Calculated properties

one more H atom on NiAl(110) with Al/Ni termination and 12.8 H per nm² already adsorbed (slab area 0.94 × 10⁻¹⁴ cm² per cell) was studied in rev-vdW-DF2 (remark: this method missed its lab check on clean surfaces), where its ΔE$_{form}$, H$_{2}$(g) reference equals -0.02 eV and its ΔE$_{ads}$ relative to the clean surface (positive = weaker adsorption) equals 0.28 eV.
Within optB88-vdW//rev-vdW-DF2, CH on Si-terminated tetragonal WSi$_{2}$(112) with 4.8 preadsorbed F atoms per nm² (slab area 1.24 × 10⁻¹⁴ cm² per cell) (remark: the same calculation in rev-vdW-DF2 missed its lab check on clean surfaces) is found to have a formation energy relative to CH$_{4}$(g) and H$_{2}$(g) of 0.76 eV.